DFT results

compound  symmetry  case  functional  computed band gap [eV]
ilmenite-type lithium metaarsenate  -  -  HSE06 hybrid DFT  6.01
CeFeSi2  P21/m  no spin  r2SCAN meta-GGA  0.00
TlLaO2  R-3m  -  HSE06 hybrid DFT  2.84
CaI3SCN  P2_1/m  -  HSE06 hybrid DFT  1.75
Ti2SnC  P-6m2  -  r2SCAN meta-GGA  0.00
Tl2BrF  I-4m2  -  rev-vdW-DF2  1.91
Mg4SrBaN4  P-3m1  -  HSE06 hybrid DFT  1.96
SiAsH  P3m1  -  HSE06 hybrid DFT  2.77